DFT results

According to ωB97X-D3(BJ), gaseous MoBr3⁻ (quintet, anion of: molybdenum tribromide) has a charge on the Mo atom from Hirshfeld population analysis (HPA) of 0.25 e, a lowest Hirshfeld (stockholder) charge at any one bromine centre of -0.43 e, a most positive Hirshfeld charge on a single Br atom of -0.39 e, a net Hirshfeld spin population at the Mo site of 3.57, a minimum Hirshfeld atomic spin population ρs(Br) of 0.14 and a maximum Hirshfeld net spin (α − β) at any one bromine centre of 0.15.